Formula  Symmetry  System  Theory  Result
Ti3Ca2BaF18  Immm  -  vdW-DF-cx  computed electronic band gap 4.62 eV
Cu2HgSnS2Se2  C2  neutral Hg vacancy, 32-atom cell  r2SCAN meta-GGA  average displacement of first-nearest-neighbor atoms away from the defect site -0.195 Å; maximum atomic displacement in the host lattice 0.264 Å